Computed values

With r2SCAN+rVV10, we obtain for the reaction Y-O-H* + InMe3 → Y-O-InMe2* + CH4 (next cycle's ligand exchange; following O-H* + YCp3 → O-Y(C5H5)2* + CpH and then O-Y(C5H5)2* + H2O → O-Y(C5H5)(OH)* + CpH and then O-Y(C5H5)(OH)* + H2O → O-Y(OH)2* + CpH; the grafted Y is bonded to three O and one OH of the surface) on (101) surface of α-cristobalite SiO₂ with 4.9 Q³ silanols per nm² (in-plane supercell area of 1.63 nm²) (remark: not checked against measurements; a surface group had already gained or lost an atom, unlike in the equation; the reference surface relaxed to a lower form; the starting fragment isn't quite the equation's) an adsorption energy E_ads of the reactant (negative = exothermic) of -1.33 eV, an energy of reaction ΔEr (reactants and products both separated) of -1.13 eV, a ΔE_rxn (separated reactants → separated products, best site found) of -1.41 eV, a ΔE (separated reactants → adsorbed products, before desorption) of -1.26 eV and a gaseous product desorption energy of 0.13 eV.